Calculated properties

| formula | symmetry | case | theory | remark | result |
|---|---|---|---|---|---|
| Fe6CdSi | R-3m | spins ferromagnetic | rVV10 | doubtful: it includes the strain energy of another functional's geometry | formation energy 0.10 eV per atom |
| rhombohedral HfInSe2 | R-3m, rhombohedral | - | mBEEF | - | volume 28.2 Å³ per atom |
| cubic ZrCo2Zn | Fm-3m, cubic | - | r2SCAN | - | density of states within about 0.2 eV of the Fermi level 0.245 states/eV per atom; mean Fermi velocity 3.371 10⁵ m/s |
| orthorhombic CoNiPt2 | Pmmm, orthorhombic | Pmmm site ordering, fraction of unlike pairs = 50% | PBEsol | - | magnetic moment 0.81 μB per atom |
| tetragonal BeCdSnO4 | P-42c, tetragonal | - | PBE0 | doubtful: it includes the strain energy of another functional's geometry | energy relative to the I-4 order 34.84 meV/atom |
| rhombohedral CdRhCl6 | R-3, rhombohedral | - | MS0 | - | reflectance at 589 nm 14.43 %; refractive index at 589 nm 2.224; extinction coefficient at 589 nm 0.051; refractive index at 193 nm 1.061; extinction coefficient at 193 nm 0.796 |
| monoclinic Sn2H2Cl4 | P21/c, monoclinic | under biaxial strain of -1% in the (001) plane | HSE06 | - | calculated band gap 4.36 eV |
| Mg2CoCu3O6 | Pm | spins up-up-down | PBEsol | - | calculated band gap 0.00 eV |